Simulation summary

Formula & Theory & Remark & Adsorption energy relative to the free atom (negative = bound) [eV] \\
\hline
lone Ni adatom on a single pseudomorphic Ni layer supported on Cu(100) & RPBE & the same calculation in r2SCAN+rVV10 missed its lab check on metal adatoms; the added element's arrangement is assumed & -3.790 \\